Simulation summary

tetragonal SrPd2Be2 [I4/mmm], wavelength: 633, thickness: 10
functional: DFT (PBEsol)
average 400–700 nm optical absorption per particle volume for a small spherical nanoparticle in water: 28.4 μm² per μm³
average 700–1350 nm optical absorption per particle volume for a small spherical nanoparticle in water: 4.6 μm² per μm³
average interband ε2 from 800 to 2500 nm: 42.3

tetragonal Ca2ScAsO6 [I4/m]
functional: r2SCAN meta-GGA
E_f: -2.9 eV/atom

orthorhombic CdTeO3 [Pnma]
functional: r2SCAN meta-GGA
net spin moment: 0.0 Bohr magnetons per atom

tetragonal Sr2ZnO2Br2 [I4/mmm]
functional: r2SCAN+rVV10
conduction-band density of states effective mass: 0.40 m0
effective electron mass mn* in the direction of lowest mass: 0.32 m0
effective electron mass mn* in the direction of largest mass: 0.73 m0
energy of the next band above the CBM at the same k-point, relative to the CBM: 1.39 eV
m*_DOS,h: 1.87 m0
effective hole mass mh* along the direction of smallest mass: 0.49 m0

orthorhombic Li4CdN2 [Immm]
functional: r2SCAN meta-GGA
net spin moment: 0.0 Bohr magnetons per atom

La2FePtO6 [C2/m]
functional: r2SCAN meta-GGA
atomic volume: 13 Å3/atom

tetragonal NaLi(BF4)2 [P-4]
functional: r2SCAN, of the electrons alone, at long wavelengths
double refraction: 0.002
refractive index (RI): 1.242

RbLi3F4 [P-62c]
functional: r2SCAN meta-GGA
⁷Li NQR frequency: 0.216 MHz
quadrupole coupling constant CQ of ⁷Li: 0.432 MHz

orthorhombic CaAc2Te7 [Pmmn]
functional: r2SCAN+rVV10, from the optical spectrum
plasma frequency ωp of the free electrons: 5.19 eV

monoclinic Ba3ZrTi2O9 [Cm]
functional: r2SCAN+rVV10
E_f: -3.5 eV/atom

hexagonal Li5Pt3Sb3 [P6_3/mmc]
functional: r2SCAN meta-GGA
E_f: -0.7 eV/atom

tetragonal TlBa2NbO6 [I4/m]
functional: G0W0 with the Wannier-Mott model (from r2SCAN)
lowest direct exciton energy (G0W0+BSE): 3.59 eV

rhombohedral LiCu3O2 [R-3m], temperature: 300, bands: hse06, carriers: holes, doping: 19
functional: AMSET (r2SCAN's bands fitted to HSE06's, with spin-orbit coupling)
polar optical phonon (POP) fraction of intrinsic hole scattering at room temperature: 85 %
1/τ_POP (holes, pure crystal, 300 K): 178.2 per ps
thermoelectric power from AMSET for 10¹⁹ holes/cm³ at room temperature: 467 uV/K

tetragonal Li4La3Cu [P4/mmm]
functional: r2SCAN meta-GGA
atomic volume: 24 Å3/atom

tetragonal LaZn2Al2 [I4/mmm]
functional: DFT (PBEsol)
net spin moment: 0.0 Bohr magnetons per atom

cubic Cs2AgGaCl6 [Fm-3m]
functional: r2SCAN+rVV10
E_f: -1.7 eV/atom

gamma-KNO3
functional: r2SCAN meta-GGA
maximum thickness-extensional electromechanical coupling k_t²: 14.1 %
highest longitudinal piezoelectric charge constant: 25.9 pC/N
e33,max: 0.29 C m⁻²
max. clamped-film piezoelectric constant e31,f: 0.23 C m⁻²
highest longitudinal piezoelectric g constant: 635.7 mV m/N
maximum energy harvesting figure of merit e31,f²/ε: 1.4 GPa

monoclinic BiS2 [C2/m]
functional: HSE06 hybrid DFT
calculated lowest direct bandgap: 1.91 eV

rhombohedral KZn2(BO3)Cl2 [R32]
functional: r2SCAN meta-GGA
net spin moment: 0.0 Bohr magnetons per atom

tetragonal Zr2CoIrBi2 [P-4m2]
functional: r2SCAN+rVV10
ρ: 11.30 g/cm3
decomposition energy (negative if stable): 17 meV atom⁻¹
atomization energy per atom: 5.53 eV/atom

ThNiIn [P-62m]
functional: r2SCAN meta-GGA
ħω_p (r²SCAN): 2.94 eV
r2SCAN resistivity of a square wire of width 8 nm at room temperature: 52.6 micro-ohm cm
electrical resistivity due to phonon scattering at 77 K, calculated with Ziman's formula and the r2SCAN functional: 11.78 micro-ohm cm
r2SCAN relative temperature coefficient of the electron-phonon resistivity, d(ln ρ)/dT, at room temperature: 0.34 % per K
electron momentum relaxation time at room temperature (Drude model): 10.1 fs
r2SCAN electrical resistivity anisotropy ratio (max/min): 1.73

tetragonal NbBe2B2 [P4/mbm]
functional: r2SCAN meta-GGA
E_f: 0.2 eV/atom

Li6NCl3 [R-3]
functional: r2SCAN+D4
atomic volume: 15 Å3/atom

Mg3HfPd4 [Im-3m]
functional: DFT (PBEsol)
net spin moment: 0.0 Bohr magnetons per atom